compound; symmetry; case; theory; remark; formation enthalpy [eV atom⁻¹]
Mo4Sc4B5C; P1; -; HSE06; -; -0.29
Nb2Ti4CN5; C2/m; -; PET-OMAD-S (machine-learned potential); -; -1.59
CoLaC; P21/c; -; LDA; -; -0.20
HfCoSi2; Cmcm; -; GAM; doubtful: it includes the strain energy of another functional's geometry; -0.78
B3Si; Imma; -; LDA; doubtful: it includes the strain energy of another functional's geometry; -0.03
K4CdP2; R-3m; -; SCAN+rVV10; -; -0.45
Bi5SbS2Te7; Cm; sheet, 1 layer; r2SCAN+rVV10; doubtful: it includes the strain energy of another functional's geometry; -0.21
LuB2C; Pbam; -; LDA; doubtful: it includes the strain energy of another functional's geometry; -0.61
Ag3Sr2BaO6; C2/m; -; GGA-PBEsol; -; -1.53
HfNa2I6; R-3; -; PET-OMat-S+D3(BJ) (machine-learned potential); -; -1.38
NbRh3; Pm-3m; -; r2SCAN+SOC; -; -0.57
PbSnFe; Ima2; -; SevenNet-l3i5 (machine-learned potential); -; 0.21
AgScCs2F6; Fm-3m; -; GAM; doubtful: it includes the strain energy of another functional's geometry; -3.00
Ni5Cr; P4/mmm; -; r2SCAN-L; doubtful: it includes the strain energy of another functional's geometry; 0.03
Ga2Te3Se2; C2/m; -; rVV10; -; -0.27
Cd4Ge4As3P5; Cm; -; GGA-PBEsol; -; 0.03